decomposition of surface-bound NH3 to surface-bound NH2 and hydrogen adatom on Ir(211); non-spin-polarized r2SCAN+rVV10//rev-vdW-DF2 (remark: the same calculation in rev-vdW-DF2 missed its lab check; these minima needn't be the lowest); forward activation energy from the local minimum immediately preceding the transition state: 0.900 eV; reverse barrier from the local minimum just after the transition state: 1.569 eV
the reaction Ir(EtCp)* → Ir* + (EtCp)* on IrAl(110); non-spin-polarized r2SCAN+rVV10//rev-vdW-DF2 in VASP (remark: the same calculation in rev-vdW-DF2 missed its lab check; these minima needn't be the lowest); forward activation energy from the local minimum immediately preceding the transition state: 0.939 eV; reverse barrier from the local minimum just after the transition state: 0.081 eV
the reaction NCCN* → CCN* + N* on Ru(0001); non-spin-polarized r2SCAN+rVV10//rev-vdW-DF2 in VASP (remark: the same calculation in rev-vdW-DF2 missed its lab check; these minima needn't be the lowest); forward activation energy from the local minimum immediately preceding the transition state: 0.523 eV; reverse barrier from the local minimum just after the transition state: 0.307 eV
decomposition of surface-bound HCN to surface-bound CH and nitrogen adatom on Mo(110); non-spin-polarized r2SCAN+rVV10//rev-vdW-DF2 in VASP (remark: the same calculation in rev-vdW-DF2 missed its lab check; these minima needn't be the lowest); forward activation energy from the local minimum immediately preceding the transition state: 0.622 eV; reverse barrier from the local minimum just after the transition state: 1.730 eV